{"formula": "trigonal Nb₂N", "sg": "P3̄1m", "case": "interstitial F, a further low-energy site, F surrounded by 6 Nb and 8 N, offset 2.18 Å from the closest undisplaced Nb position", "xc": "r²SCAN", "remark": "rough, from a coarse k-mesh", "trace of the relaxation volume tensor [Å3]": 5.4}
{"formula": "wurtzite ZnO", "sg": "P6₃mc", "case": "Ag–Na defect pair (Ag_Zn–Na_Zn), ground-state configuration in each charge state", "xc": "DD-r2SCAN", "remark": "not checked against measurements", "relaxation volume in charge state -1 with the Fermi level at the valence band maximum [Å3]": 10.6, "relaxation volume at charge -1, Fermi level at the bottom of the conduction band [Å3]": 8.1, "gradient of formation energy against tensile biaxial strain, (001) plane, charge -1, p-type limit (E_F at VBM) [meV/%]": -105, "dE_f/dε for uniaxial stress ∥ [100] (ε > 0 in tension, q = -1, E_F = E_VBM, min. over orientations) [meV/%]": -32, "strain coefficient of the formation energy (tension positive) for uniaxial loading along [100] with free lateral relaxation, most positive over orientations, charge -1, Fermi level at E_V [meV/%]": -27}
{"formula": "zinc-blende GaAs", "sg": "F-43m", "case": "Pd on Ga's site, in its lowest form at each charge", "xc": "r²SCAN", "remark": "the spin is unsure", "defect relaxation volume for q = 0 [Å3]": 0.4, "strain derivative of the formation energy in charge state 0 under tensile biaxial strain in the (001) plane [meV/%]": -2, "formation energy change per unit tensile strain under [110] uniaxial stress, defect charge 0 [meV/%]": -1}
{"formula": "cubic diamond (C)", "case": "Be–S defect pair (Be_C–S_C), ground-state configuration in each charge state", "xc": "r²SCAN", "defect relaxation volume for q = 0 [Å3]": 10.4, "strain derivative of the formation energy in charge state 0 under tensile biaxial strain in the (001) plane [meV/%]": -522, "minimum ∂E_form/∂ε over orientations, uniaxial tension along [110] with lateral relaxation, charge state 0 [meV/%]": -287, "rate of change of the formation energy with uniaxial-stress tensile strain along [110], q = 0, highest value over orientations [meV/%]": -228}
{"formula": "cubic ZnS", "case": "Cr replacing Zn, ground-state configuration in each charge state", "xc": "HSE", "remark": "not checked against measurements", "relaxation volume in charge state +1 with the Fermi level at the valence band maximum [Å3]": 3.6, "relaxation volume at charge +1, Fermi level at the bottom of the conduction band [Å3]": 13.7, "biaxial strain coefficient of the defect formation energy ((001) plane, tensile positive), lowest value over all orientations, charge state +1, Fermi energy at the valence-band edge [meV/%]": -42, "maximum dE_f/dε over defect orientations for biaxial tensile strain in the (001) plane, q = +1, E_F at the VBM [meV/%]": 0, "dE_f/dε for uniaxial stress ∥ [110] (ε > 0 in tension, q = +1, E_F = E_VBM, min. over orientations) [meV/%]": -43, "strain coefficient of the formation energy (tension positive) for uniaxial loading along [110] with free lateral relaxation, most positive over orientations, charge +1, Fermi level at E_V [meV/%]": 0}
{"formula": "tetragonal TiAlN₂", "sg": "I4₁/amd", "case": "one He atom captured by the N monovacancy, He with 2 Ti + 1 Al + 3 N neighbours", "xc": "r²SCAN", "remark": "rough, from a coarse k-mesh", "trace of the relaxation volume tensor [Å3]": 4.2}
{"formula": "orthorhombic ZrSi₂", "sg": "Cmcm", "case": "P diffusing interstitially, resting configuration: P on an Si site, Si pushed out, highest-energy saddle for in-plane (010) diffusion, P bonded to 4 Si and 4 Zr, Si atoms shifted from lattice positions", "xc": "r²SCAN", "remark": "rough, from a coarse k-mesh", "trace of the relaxation volume tensor [Å3]": 18.8}
{"formula": "wurtzite AlN", "sg": "P6₃mc", "case": "S–Ti defect pair (S_N–Ti_Al), ground-state configuration in each charge state", "xc": "r²SCAN", "remark": "not checked against measurements", "defect relaxation volume for q = 0 [Å3]": 17.2, "strain derivative of the formation energy in charge state 0 under tensile biaxial strain in the (001) plane [meV/%]": -388, "formation energy change per unit tensile strain under [100] uniaxial stress, defect charge 0 [meV/%]": -138}
{"formula": "hexagonal GeO₂", "case": "interstitial Ar, at the lowest point of the migration energy curve", "xc": "HSE", "remark": "not checked against measurements", "defect relaxation volume for q = 0 [Å3]": 35.4}
{"formula": "cubic BAs", "case": "As–Be defect pair (As_B–Be_B), ground-state configuration in each charge state", "xc": "r²SCAN", "remark": "not checked against measurements", "relaxation volume in charge state -1 with the Fermi level at the valence band maximum [Å3]": 23.3, "relaxation volume at charge -1, Fermi level at the bottom of the conduction band [Å3]": 24.5, "biaxial strain coefficient of the defect formation energy ((001) plane, tensile positive), lowest value over all orientations, charge state -1, Fermi energy at the valence-band edge [meV/%]": -323, "maximum dE_f/dε over defect orientations for biaxial tensile strain in the (001) plane, q = -1, E_F at the VBM [meV/%]": -300, "dE_f/dε for uniaxial stress ∥ [110] (ε > 0 in tension, q = -1, E_F = E_VBM, min. over orientations) [meV/%]": -181, "strain coefficient of the formation energy (tension positive) for uniaxial loading along [110] with free lateral relaxation, most positive over orientations, charge -1, Fermi level at E_V [meV/%]": -118}
{"formula": "WC", "sg": "P-6m2", "case": "Cl migration by the interstitial mechanism, at rest Cl takes a site of C and pushes that atom out, at the highest saddle for diffusion in three dimensions, Cl next to 4 C and 4 W", "xc": "r²SCAN", "remark": "rough, from a coarse k-mesh", "trace of the relaxation volume tensor [Å3]": 18.8}
{"formula": "rutile SnO₂", "case": "N–Zn defect pair (N_O–Zn_Sn), ground-state configuration in each charge state", "xc": "DD-r2SCAN", "remark": "not checked against measurements", "relaxation volume in charge state +3 with the Fermi level at the valence band maximum [Å3]": 7.5, "relaxation volume at charge +3, Fermi level at the bottom of the conduction band [Å3]": 33.3, "gradient of formation energy against tensile biaxial strain, (001) plane, charge +3, p-type limit (E_F at VBM) [meV/%]": -131, "dE_f/dε for uniaxial stress ∥ [100] (ε > 0 in tension, q = +3, E_F = E_VBM, min. over orientations) [meV/%]": -48, "strain coefficient of the formation energy (tension positive) for uniaxial loading along [100] with free lateral relaxation, most positive over orientations, charge +3, Fermi level at E_V [meV/%]": -4}
{"formula": "θ-Al₂O₃", "case": "Ga–vacancy defect pair (Ga_Al–V_O), ground-state configuration in each charge state", "xc": "r²SCAN", "remark": "not checked against measurements", "defect relaxation volume for q = 0 [Å3]": -0.2, "strain derivative of the formation energy in charge state 0 under tensile biaxial strain in the (001) plane [meV/%]": 41, "formation energy change per unit tensile strain under [100] uniaxial stress, defect charge 0 [meV/%]": -37}
{"formula": "baddeleyite (ZrO₂)", "case": "Ge–N defect pair (Ge_Zr–N_O), ground-state configuration in each charge state", "xc": "DD-r2SCAN", "remark": "not checked against measurements", "relaxation volume in charge state +3 with the Fermi level at the valence band maximum [Å3]": -0.2, "relaxation volume at charge +3, Fermi level at the bottom of the conduction band [Å3]": 0.7, "gradient of formation energy against tensile biaxial strain, (001) plane, charge +3, p-type limit (E_F at VBM) [meV/%]": -55, "first derivative of the defect formation energy with respect to tensile strain, [100] uniaxial stress, q = +3, Fermi level pinned at the top of the valence band [meV/%]": 7}
{"formula": "face-centered cubic Pt", "case": "Ag–vacancy pair (Ag_Pt–V_Pt), at the lowest point of the migration energy curve", "xc": "RPBE", "remark": "a rival form or path lies close; the same calculation in PBEsol missed its lab check", "trace of the relaxation volume tensor [Å3]": -4.9}
{"formula": "wurtzite GaN", "sg": "P6₃mc", "case": "Sc–Be defect pair (Sc_Ga–Beᵢ), ground-state configuration in each charge state", "xc": "r²SCAN", "remark": "not checked against measurements", "relaxation volume in charge state +2 with the Fermi level at the valence band maximum [Å3]": 12.9, "relaxation volume at charge +2, Fermi level at the bottom of the conduction band [Å3]": 24.4, "gradient of formation energy against tensile biaxial strain, (001) plane, charge +2, p-type limit (E_F at VBM) [meV/%]": -286, "dE_f/dε for uniaxial stress ∥ [100] (ε > 0 in tension, q = +2, E_F = E_VBM, min. over orientations) [meV/%]": -107, "strain coefficient of the formation energy (tension positive) for uniaxial loading along [100] with free lateral relaxation, most positive over orientations, charge +2, Fermi level at E_V [meV/%]": -76}
{"formula": "Si2N2O", "sg": "Cmc21", "case": "F on O's site next to F on O's site, in its lowest form at each charge", "xc": "r²SCAN", "remark": "the pair may not be bound; not checked against measurements", "relaxation volume in charge state -2 with the Fermi level at the valence band maximum [Å3]": -6.7, "relaxation volume at charge -2, Fermi level at the bottom of the conduction band [Å3]": -28.0, "gradient of formation energy against tensile biaxial strain, (001) plane, charge -2, p-type limit (E_F at VBM) [meV/%]": 216, "first derivative of the defect formation energy with respect to tensile strain, [100] uniaxial stress, q = -2, Fermi level pinned at the top of the valence band [meV/%]": 153}
{"formula": "cubic AlAs", "case": "Sc replacing Al, ground-state configuration in each charge state", "xc": "DD-r2SCAN", "remark": "not checked against measurements", "defect relaxation volume for q = 0 [Å3]": 10.8, "strain derivative of the formation energy in charge state 0 under tensile biaxial strain in the (001) plane [meV/%]": -55, "formation energy change per unit tensile strain under [110] uniaxial stress, defect charge 0 [meV/%]": -27}
{"formula": "4H-SiC", "sg": "P63mc", "case": "F on C's site next to vanadium (V, which isn't a vacancy) on Si's site, in its lowest form at each charge", "xc": "HSE", "remark": "not checked against measurements", "relaxation volume in charge state +2 with the Fermi level at the valence band maximum [Å3]": 8.1, "relaxation volume at charge +2, Fermi level at the bottom of the conduction band [Å3]": 8.8, "gradient of formation energy against tensile biaxial strain, (001) plane, charge +2, p-type limit (E_F at VBM) [meV/%]": -298, "dE_f/dε for uniaxial stress ∥ [100] (ε > 0 in tension, q = +2, E_F = E_VBM, min. over orientations) [meV/%]": -120, "strain coefficient of the formation energy (tension positive) for uniaxial loading along [100] with free lateral relaxation, most positive over orientations, charge +2, Fermi level at E_V [meV/%]": -117}
{"formula": "MgO", "sg": "Fm-3m", "case": "interstitial Cr, in the lowest form on its migration path", "xc": "GGA-PBEsol", "remark": "not checked against measurements", "relaxation volume in charge state +1 with the Fermi level at the valence band maximum [Å3]": 28.4, "relaxation volume at charge +1, Fermi level at the bottom of the conduction band [Å3]": 38.2}
{"formula": "rhombohedral LaAlO₃", "case": "N–vacancy defect pair (N_O–V_La), ground-state configuration in each charge state", "xc": "HSE", "remark": "rough, as the host's stress is far from linear; not checked against measurements", "relaxation volume in charge state +2 with the Fermi level at the valence band maximum [Å3]": 6.9, "relaxation volume at charge +2, Fermi level at the bottom of the conduction band [Å3]": 4.0, "gradient of formation energy against tensile biaxial strain, (001) plane, charge +2, p-type limit (E_F at VBM) [meV/%]": -144, "dE_f/dε for uniaxial stress ∥ [100] (ε > 0 in tension, q = +2, E_F = E_VBM, min. over orientations) [meV/%]": -127, "strain coefficient of the formation energy (tension positive) for uniaxial loading along [100] with free lateral relaxation, most positive over orientations, charge +2, Fermi level at E_V [meV/%]": 28}
{"formula": "monoclinic HfO2", "sg": "P21/c", "case": "Sc on Hf's site next to a vacancy of O, in its lowest form at each charge", "xc": "HSE", "remark": "not checked against measurements", "relaxation volume in charge state -1 with the Fermi level at the valence band maximum [Å3]": -0.7, "relaxation volume at charge -1, Fermi level at the bottom of the conduction band [Å3]": -0.8, "gradient of formation energy against tensile biaxial strain, (001) plane, charge -1, p-type limit (E_F at VBM) [meV/%]": -34, "first derivative of the defect formation energy with respect to tensile strain, [100] uniaxial stress, q = -1, Fermi level pinned at the top of the valence band [meV/%]": -41}
{"formula": "diamond-cubic Ge", "sg": "Fd-3m", "case": "Ga on Ge's site next to interstitial F, in its lowest form at each charge", "xc": "r²SCAN", "defect relaxation volume for q = 0 [Å3]": 16.9, "min. slope of formation energy vs. (001) biaxial tensile strain across orientational variants of the defect, charge 0 [meV/%]": -99, "(dE_f/dε_∥)_max over orientations, (001) biaxial strain, tension positive, q = 0 [meV/%]": -99, "minimum ∂E_form/∂ε over orientations, uniaxial tension along [110] with lateral relaxation, charge state 0 [meV/%]": -80, "rate of change of the formation energy with uniaxial-stress tensile strain along [110], q = 0, highest value over orientations [meV/%]": -18}
{"formula": "zincblende GaP", "case": "Ru replacing Ga, ground-state configuration in each charge state", "xc": "DD-r2SCAN", "remark": "not checked against measurements", "relaxation volume in charge state +1 with the Fermi level at the valence band maximum [Å3]": -3.2, "relaxation volume at charge +1, Fermi level at the bottom of the conduction band [Å3]": -6.0, "gradient of formation energy against tensile biaxial strain, (001) plane, charge +1, p-type limit (E_F at VBM) [meV/%]": 21, "first derivative of the defect formation energy with respect to tensile strain, [110] uniaxial stress, q = +1, Fermi level pinned at the top of the valence band [meV/%]": 10}
{"formula": "α-quartz SiO₂", "sg": "P3₂21", "case": "Sn–Na defect pair (Sn_Si–Naᵢ), ground-state configuration in each charge state", "xc": "HSE", "remark": "not checked against measurements", "relaxation volume in charge state +1 with the Fermi level at the valence band maximum [Å3]": 25.3, "relaxation volume at charge +1, Fermi level at the bottom of the conduction band [Å3]": 42.1, "gradient of formation energy against tensile biaxial strain, (001) plane, charge +1, p-type limit (E_F at VBM) [meV/%]": -99, "dE_f/dε for uniaxial stress ∥ [100] (ε > 0 in tension, q = +1, E_F = E_VBM, min. over orientations) [meV/%]": -75, "strain coefficient of the formation energy (tension positive) for uniaxial loading along [100] with free lateral relaxation, most positive over orientations, charge +1, Fermi level at E_V [meV/%]": 7}
{"formula": "hafnon (HfSiO₄)", "case": "Ni replacing Hf, ground-state configuration in each charge state", "xc": "DD-r2SCAN", "remark": "not checked against measurements", "relaxation volume in charge state -1 with the Fermi level at the valence band maximum [Å3]": -3.6, "relaxation volume at charge -1, Fermi level at the bottom of the conduction band [Å3]": -7.5}
{"formula": "monoclinic Ga₂O₃", "case": "Ca–vacancy defect pair (Ca_Ga–V_O), ground-state configuration in each charge state", "xc": "HSE", "remark": "not checked against measurements", "relaxation volume in charge state +2 with the Fermi level at the valence band maximum [Å3]": 5.5, "relaxation volume at charge +2, Fermi level at the bottom of the conduction band [Å3]": 20.3}
{"formula": "hexagonal La₂O₃", "case": "Y–O defect pair (Y_La–Oᵢ), ground-state configuration in each charge state", "xc": "DD-r2SCAN", "remark": "not checked against measurements", "relaxation volume in charge state -2 with the Fermi level at the valence band maximum [Å3]": 16.8, "relaxation volume at charge -2, Fermi level at the bottom of the conduction band [Å3]": 15.8, "gradient of formation energy against tensile biaxial strain, (001) plane, charge -2, p-type limit (E_F at VBM) [meV/%]": -101, "dE_f/dε for uniaxial stress ∥ [100] (ε > 0 in tension, q = -2, E_F = E_VBM, min. over orientations) [meV/%]": -26, "strain coefficient of the formation energy (tension positive) for uniaxial loading along [100] with free lateral relaxation, most positive over orientations, charge -2, Fermi level at E_V [meV/%]": -6}
{"formula": "bixbyite In₂O₃", "case": "Mg–Si defect pair (Mg_In–Si_In), ground-state configuration in each charge state", "xc": "r²SCAN", "remark": "not checked against measurements", "defect relaxation volume for q = 0 [Å3]": -12.5, "min. slope of formation energy vs. (001) biaxial tensile strain across orientational variants of the defect, charge 0 [meV/%]": 67, "(dE_f/dε_∥)_max over orientations, (001) biaxial strain, tension positive, q = 0 [meV/%]": 178, "minimum ∂E_form/∂ε over orientations, uniaxial tension along [110] with lateral relaxation, charge state 0 [meV/%]": -5, "rate of change of the formation energy with uniaxial-stress tensile strain along [110], q = 0, highest value over orientations [meV/%]": 65}
{"formula": "diamond cubic Si", "sg": "Fd-3m", "case": "Bi on Si's site next to Pt on Si's site, in its lowest form at each charge", "xc": "HSE", "remark": "the spin is unsure", "defect relaxation volume for q = 0 [Å3]": 13.8, "min. slope of formation energy vs. (001) biaxial tensile strain across orientational variants of the defect, charge 0 [meV/%]": -194, "(dE_f/dε_∥)_max over orientations, (001) biaxial strain, tension positive, q = 0 [meV/%]": -38, "minimum ∂E_form/∂ε over orientations, uniaxial tension along [110] with lateral relaxation, charge state 0 [meV/%]": -152, "rate of change of the formation energy with uniaxial-stress tensile strain along [110], q = 0, highest value over orientations [meV/%]": 15}
{"formula": "cubic Ni₃Si", "sg": "Pm3̄m", "case": "one S atom captured by the Si monovacancy, nearest neighbors of S: 12 Ni", "xc": "r²SCAN", "remark": "rough, from a coarse k-mesh", "trace of the relaxation volume tensor [Å3]": 1.6}
{"formula": "zincblende InP", "case": "interstitial Ta, at the lowest point of the migration energy curve", "xc": "HSE", "remark": "the same calculation in r2SCAN missed its lab check", "relaxation volume in charge state +4 with the Fermi level at the valence band maximum [Å3]": 35.6, "relaxation volume at charge +4, Fermi level at the bottom of the conduction band [Å3]": 92.4}